DFT results

We ran r2SCAN+rVV10 on SnHgSr (space group P6<sub>3</sub>mc, no. 186) and found that its Drude plasma frequency for E ∥ a is 1.58 eV, its ω<sub>p</sub>,b is 1.58 eV, its intraband plasma frequency for c-axis polarisation is 1.09 eV and its maximum directional plasma frequency ω<sub>p</sub>,max is 1.58 eV. When MgCd (space group Pmma) is calculated with r2SCAN+rVV10, the Drude plasma frequency for E ∥ a is 6.64 eV, the ω<sub>p</sub>,b is 7.35 eV, the intraband plasma frequency for c-axis polarisation is 6.10 eV and the maximum directional plasma frequency ω<sub>p</sub>,max is 7.35 eV. We ran r2SCAN+rVV10 on Sn<sub>3</sub>InTe<sub>4</sub> (space group P4/mmm, no. 123) and found that its Drude plasma frequency for E ∥ a is 2.85 eV, its ω<sub>p</sub>,b is 2.85 eV, its intraband plasma frequency for c-axis polarisation is 1.93 eV and its maximum directional plasma frequency ω<sub>p</sub>,max is 2.85 eV. We ran r2SCAN+rVV10 on Pd3Bi2S2 (space group I213) and found that its Drude plasma frequency for E ∥ a is 3.45 eV, its ω<sub>p</sub>,b is 3.45 eV, its intraband plasma frequency for c-axis polarisation is 3.45 eV and its maximum directional plasma frequency ω<sub>p</sub>,max is 3.45 eV. We ran r2SCAN+rVV10 on Pt<sub>3</sub>YGe (space group P4mm, no. 99) and found that its Drude plasma frequency for E ∥ a is 4.39 eV, its ω<sub>p</sub>,b is 4.39 eV, its intraband plasma frequency for c-axis polarisation is 5.59 eV and its maximum directional plasma frequency ω<sub>p</sub>,max is 5.59 eV. When Hg<sub>2</sub>CuTe<sub>3</sub> (space group Imm2, no. 44) is calculated with r2SCAN+rVV10, the Drude plasma frequency for E ∥ a is 3.31 eV, the ω<sub>p</sub>,b is 3.09 eV, the intraband plasma frequency for c-axis polarisation is 3.21 eV and the maximum directional plasma frequency ω<sub>p</sub>,max is 3.31 eV. When Sn<sub>2</sub>InTe<sub>3</sub> (space group P-3m1, no. 164) is calculated with r2SCAN+rVV10, the Drude plasma frequency for E ∥ a is 3.65 eV, the ω<sub>p</sub>,b is 3.65 eV, the intraband plasma frequency for c-axis polarisation is 4.21 eV and the maximum directional plasma frequency ω<sub>p</sub>,max is 4.21 eV.